Compound, Space group, Case, Theory, Remark, Isotropic ¹¹⁵In hyperfine coupling a [MHz], Axial ¹¹⁵In hyperfine coupling b (A∥ = a + 2b) [MHz]
bixbyite indium oxide, -, "F–Mg complex (FO–MgIn), charge +1, spin 1/2, on the In site with 6 O at a mean 2.18 Å, about C1 symmetry, nucleus: In with 6 O at 2.14 to 2.19 Å, 2.19 Å from the atom with the most spin", PBEsol on HSE06 geometries, the isotropic part lacks core polarization, -113, -2.20
zinc-blende InP, F-43m, "vacancy of In, charge -1, spin 1, about C2v symmetry, nucleus: In with 4 P at 2.51 to 2.59 Å, 4.91 Å from the atom with the most spin, mean of 2 alike", r2SCAN on HSE06 geometries, "a lower, rearranged state exists; the ground state is unsure; the isotropic part lacks core polarization; in a test radical the isotropic part was over 25% off the all-electron value", -14.5, -0.34
monoclinic IGZO, No. 10, "interstitial O (Oᵢ), Ga and Zn ordered in rows, charge +1, spin 1/2, about Cs symmetry, nucleus: In with 6 O at 2.14 to 2.26 Å, 5.71 Å from the atom with the most spin, mean of 2 alike", r2SCAN on HSE06 geometries, the state is in doubt; the isotropic part lacks core polarization, -16.0, 0.75
silicon-I, -, "In–vacancy pair (InSi–VSi), charge -1, spin 1, about D3d symmetry, nucleus: In with 6 Si at 2.83 to 2.85 Å, part of the defect, 2.83 Å from the atom with the most spin", r2SCAN on HSE06 geometries, the isotropic part lacks core polarization; in a test radical the isotropic part was over 25% off the all-electron value, -302, 2.00
alpha-Al2O3, R-3c, "In on Al's site, charge -1, spin 1/2, about C3 symmetry, nucleus: In with 6 O at 2.10 to 2.34 Å, part of the defect and with the most spin", PBEsol on HSE06 geometries, this charge is never the stable one; the isotropic part lacks core polarization, 9793, 19.3